DFT results

At the r2SCAN+rVV10 level, a surface Mo atom (bonded to 10 Mo, and to 2 C and Ru of the adsorbate; 0.1 Å above the adsorbate-free surface's top heavy atom; one of 2 alike) beside intact adsorbed Ru(EtCp)2 on clean Mo(110) (adsorbate coverage of 0.89 per nm²) (remark: partly dissociated, with a bond stretched by over 18%) shows a minimum bond distance r_min(Mo–Mo) of 2.68 angstrom, a largest bond length d(Mo–Mo) of 3.30 angstrom, a shortest surface–adsorbate Mo–C distance of 2.24 angstrom, a longest surface–adsorbate Mo–C bond of 2.27 angstrom and a Mo–Ru bond length to the adsorbate of 2.65 angstrom.